Calculated properties

Q: What does r²SCAN give for Cu₃GeSe₃S [Cm]?
A: The V_zz(Ge) is 0.30 ×10²¹ V/m², the η of the EFG at Ge is 0.38, the magnitude of C_Q(Ge) is 1.43 MHz, the highest Ge NQR frequency is 0.236 MHz, the V_zz(S) is 12.0 ×10²¹ V/m² and the η of the EFG at S is 0.06.

Q: What does r²SCAN give for Hf₂RhSi₂ [P4/mbm]?
A: The V_zz(Hf) is -13.2 ×10²¹ V/m², the η of the EFG at Hf is 0.53, the magnitude of C_Q(Hf) is 1072 MHz, the highest Hf NQR frequency is 223 MHz, the V_zz(Rh) is -7.11 ×10²¹ V/m² and the η of the EFG at Rh is 0.00.

Task: estimate the r2SCAN+U+rVV10 result for RbCo2RhCl8 [R-3].
Answer: V_zz(Rb) 3.76 ×10²¹ V/m², η of the EFG at Rb 0.00, magnitude of C_Q(Rb) 12.1 MHz, highest Rb NQR frequency 6.07 MHz, V_zz(Co) 1.23 ×10²¹ V/m² and η of the EFG at Co 0.00

Task: estimate the r²SCAN result for Y₆ZnSi₂S₁₄ [P3].
Answer: V_zz(Zn) 0.132 ×10²¹ V/m², η of the EFG at Zn 0.00, magnitude of C_Q(Zn) 0.390 MHz and highest Zn NQR frequency 0.117 MHz